crystal	theory	Co-C distance (reacting bond in the first reactant) [Å]	Co-C Mayer bond order (reacting bond in the first reactant)	Hirshfeld charge on the Co in the first reactant [e]	Ti-Cl distance (reacting bond in the second reactant) [Å]	Ti-Cl Mayer bond order (reacting bond in the second reactant)	Hirshfeld charge on the Ti in the second reactant [e]
ligand redistribution Co(CH2CHCH2)(CO)3(g) + TiCl4(g) → CoCl(CO)3(g) + Ti(CH2CHCH2)Cl3(g)	ωB97X-D3(BJ)	1.99	1.93	-0.02	2.16	1.20	0.42